First-principles data

Formula & Space group & Case & Functional & Remark & Result \\
\hline
gaseous GaBr3(CO)⁻ & - & doublet, anion of: tribromo(carbonyl)gallium & ωB97X-D3(BJ) & - & max. bond angle Br-Ga-C 114 degrees \\
Ni(EtCp) adsorbed on Ni-terminated δ-Ni2Si(100) (axes b < a < c) & - & - & rev-vdW-DF2 & - & net charge of the adsorbed species by Bader analysis -0.22 e; work function change upon adsorption at one adsorbate per 1.05 nm² -1.05 eV; highest adsorbate normal-mode frequency (harmonic approximation) 3111 cm^-1 \\
reaction cyclo[CH2CH2CHCHCH]* → CpH* + H* on N-terminated ε-TaN(10-11) & - & - & harmonic transition-state theory on RPBE//rev-vdW-DF2 & the barrier may be too low, as DFT didn't follow the whole path & log10(kf/s⁻¹) at 200 °C 5.3; log10(kf/s⁻¹) at 300 °C 6.8; log10(kf/s⁻¹) at 400 °C 7.8; log₁₀(k_−1/s⁻¹), reverse step, per site with θ = 1 for each reacting adsorbate, T = 300 °C 1.1 \\
gas-phase dissociation TaO(OMe)3 → Ta(OMe)3 + O & - & - & r2SCAN-D4//ωB97X-D3(BJ) & not checked against measurements & bond dissociation energy at 0 K 8.17 eV \\
elementary step CH3OH* → CH3O* + H* on β-Mo2N(001) (Mo/N termination) & - & - & harmonic transition-state theory on rev-vdW-DF2 & this method missed its lab check on barriers & log10(kf/s⁻¹) at 200 °C 9.1; log10(kf/s⁻¹) at 300 °C 9.7; log10(kf/s⁻¹) at 400 °C 10.2; log₁₀(k_−1/s⁻¹), reverse step, per site with θ = 1 for each reacting adsorbate, T = 300 °C 2.1; log10 of the reaction probability per incident gas molecule at 300 °C 0.0 \\
dissociation of adsorbed CH3CHO into adsorbed CH3CO and H on the Co/Si-terminated CoSi2(110) surface & - & - & harmonic transition-state theory on r2SCAN+rVV10//rev-vdW-DF2 & the same calculation in rev-vdW-DF2 missed its lab check on barriers & log10(kf/s⁻¹) at 200 °C 6.9; log10(kf/s⁻¹) at 300 °C 8.0; log10(kf/s⁻¹) at 400 °C 8.8; log₁₀(k_−1/s⁻¹), reverse step, per site with θ = 1 for each reacting adsorbate, T = 300 °C 9.0; log10 of the reaction probability per incident gas molecule at 300 °C 0.0 \\
single H2O inserted into amorphous In-Ga-Zn oxide (3:1:1 cation ratio) as an intact molecule or an OH pair & - & at a site beside a void where it rests at charge 0 as two hydroxyls, with O bonded to In at 2.20 Å, In at 2.21 Å, In at 2.42 Å, and O bonded to Ga at 1.88 Å, In at 2.16 Å, Fermi level at the conduction band minimum, against water vapour & HSE06 & a learned potential made the glass; not checked against measurements, and a related check on crystals missed; without dispersion; one site in one model & E^f (q = 0) -1.02 eV \\
F_O in amorphous In-Ga oxide (In:Ga = 1:5) & - & - & DD-PBE0 & a learned potential made the glass; not checked against measurements & SD over sites of the energy of incorporation from ½F2 into an existing oxygen vacancy (charge 0 before, +1 after, Fermi level at the conduction band edge) 0.41 eV; SD over sites of the energy of incorporation from ½F2 into an existing oxygen vacancy (charge +2 before, +1 after, Fermi level at the conduction band edge) 0.63 eV \\
non-crystalline In–Ga–Zn oxide with [In]:[Ga]:[Zn] = 1:3:6 & - & O atom (of a hydroxyl; neighbours Ga at 1.89 Å (which has 4 O), Zn at 2.06 Å (4 O); H at 0.965 Å; 0.97 Å from the defect) at interstitial H (charge +1; as a hydroxyl; nearest metals Ga at 2.4 Å, Zn at 2.6 Å, Zn at 2.7 Å, Zn at 2.8 Å and Ga at 3.2 Å) & r2SCAN ΔSCF & a learned potential made the glass; without the cell's charged background, about 0.2 eV higher per unit of positive charge & core-electron binding energy shift ΔCEBE of O 1s from the O mean in the defect-free film 1.80 eV \\
InGaZnO4 with an amorphous structure & - & O atom (bonded to 1 In, 1 Ga and 2 Zn; 3.15 Å from the defect) at an O vacancy (charge 0; the missing O was bonded to 1 In, 1 Ga and 1 Zn; nearest metals In at 1.4 Å, Ga at 1.6 Å, Zn at 2.3 Å, Zn at 2.8 Å and Zn at 3.0 Å) & HSE06 on r2SCAN geometries & such values missed their lab check; a learned potential made the glass; the sign means little, as η is near 1 & ¹⁷O C_Q -4.17 MHz \\
hydroxylated wurtzite ZnO(0001), with 5.6 bridging OH per nm² & - & O atom (in C2H3O2; bonded to C, and to Zn of the surface; one of 2 alike) of reacted acetic acid (split into C2H3O2 (on Zn) and H (on O)), coverage 0.92 per nm² & r2SCAN ΔSCF on r2SCAN+rVV10 geometries & the slab has an unscreened polarization field; the slab's own field lowers the top's lines by roughly 0.2 eV against the substrate's; other products may be lower & O 1s core ionization energy (relative to the vacuum level of the surface with no adsorbate, calibrated using one experimental peak) 535.18 eV; oxygen 1s core-electron binding energy shift (ΔCEBE) from the same level in the substrate 1.90 eV; initial-state part of BE(O 1s) − BE(substrate O 1s) 0.65 eV \\
gaseous Mo(EtCp)(CO)2 & - & name: dicarbonyl(ethylcyclopentadienyl)molybdenum & ωB97M-V without VV10//ωB97X-D3(BJ) & not checked against measurements & rotationally averaged electronic polarisability in the static limit 22.1 Å^3 \\
pristine Ru(0001) & - & surface Ru atom (bonded to 9 Ru, and to Cl of the adsorbate; level with the adsorbate-free surface's top heavy atom; one of 3 alike) beside intact adsorbed SiHCl3, coverage 0.99 per nm² & PBEsol ΔSCF on r2SCAN+rVV10 geometries & its lab check passed, but had no case like this; at best metastable, as a reacted form is lower & binding energy Eb of the ruthenium 3d5/2 level with respect to the Fermi energy after calibration to one experimental line 279.71 eV; ruthenium 3d5/2 core-electron binding energy shift (ΔCEBE) from the same level in the substrate -0.29 eV \\
reaction AlH3(N(CH3)3)* → AlH2(N(CH3)3)* + H* on Al-terminated θ-CuAl2(001) precovered with 15.7 Al per nm² & - & 1.46 nm² cell & rev-vdW-DF2 & - & r(Al···H) of the scissile bond in the transition structure 2.52 Å; ν‡ (magnitude of the imaginary frequency, fixed slab) 246 cm^-1; ZPE(TS) − ZPE(reactant state) -0.05 eV \\
AgPt5Si & P4/mmm, tetragonal & (001) top surface, current in that plane and perpendicular to [100], single crystal with fully diffuse surfaces & r2SCAN + a Boltzmann size-effect model & not checked against measurements; its bulk resistivity comes from a calculation that missed its lab check & ρ(295 K) of a square wire, w = h = 5 nm 31.8 uOhm cm; ρ(295 K) of a square wire, w = h = 10 nm 22.2 uOhm cm; ρ(295 K) of a square wire, w = h = 20 nm 17.2 uOhm cm \\
Hf0.5Zr0.5O2 in space group Pca2₁ (No. 29) & - & (001) film at +3% biaxial strain, one quasi-random Hf16Zr16O64 cell, uniform polarization reversal with the polar and spacer layers swapping roles & PBEsol & not checked against measurements & activation barrier for ferroelectric switching 6.7 meV per formula unit; half the switched polarization along c 41.8 μC/cm2 \\